Computed values

- α-Al2O3 in R-3c, Cl on O's site next to Ga on Al's site, charge 0, spin 1/2, about C1 symmetry: r²SCAN on HSE06 geometries (remark: this charge is never the stable one) combined contribution of all aluminum atoms to the net spin magnetisation 0.03 electrons, combined contribution of all chlorine atoms to the net spin magnetisation 0.05 electrons, combined contribution of all gallium atoms to the net spin magnetisation 0.45 electrons, combined contribution of all oxygen atoms to the net spin magnetisation 0.48 electrons